Computed values

Compound & Space group & Theory & Atomization energy per atom with SOC [eV/atom] \\
\hline
KTiTaO$_{5}$ & Pnma & r2SCAN & 6.46 \\